Task: estimate the r2SCAN+rVV10 result for the (111) AuMgSb surface (P4/nmm).
Answer: work function 4.52 eV